Simulation summary

baddeleyite (ZrO2), (Nb_Zr + Mg_Zr) complex, charge -2, spin 1/2, about C1 symmetry, nucleus: O with 1 Zr at 1.98 Å, 1 Nb at 1.99 Å and 1 Mg at 2.16 Å, 1.99 Å from the atom with the most spin by DD-PBE0 on HSE06 geometries → ¹⁷O Fermi contact term 3.98 MHz, axial component of the ¹⁷O hyperfine tensor, (A∥ − A_iso)/2 -3.94 MHz, site spin magnetisation (Voronoi-cell integration) 0.034 electrons
reaction Rh(acac)(cod)* → Rh(CH3C(O)CHC(CH2)O)(cod)* + H* on Rh(211) precovered with 1.1 acac per nm², 1.78 nm² cell, acac: acetylacetonate, cod: 1,5-cyclooctadiene by RPBE//rev-vdW-DF2 → transition-state energy relative to the gas-phase reactant 0.86 eV
ZnTe (space group F-43m, no. 216), Fe_i defect, using elemental reference phases for the atomic chemical potentials by rev-vdW-DF2 with HSE06 band edges (remark: a lower state may be missing; the guest may have taken a host atom's site; not checked against measurements) → formation energy for EF in the middle of the band gap 2.66 eV, most stable charge state with the Fermi level at midgap 0.00 e
step NH3* + Cl* -> NH2* + HCl* over Sc/Si-terminated ScSi(010), axes c < a < b by optB88-vdW//rev-vdW-DF2 (remark: the same calculation in rev-vdW-DF2 missed its lab check; freeing the products takes more than this barrier; the path's real top is probably higher; only an estimate, as no saddle converged; a reactant or product has no intact minimum) → Ea relative to separately adsorbed reactants 1.82 eV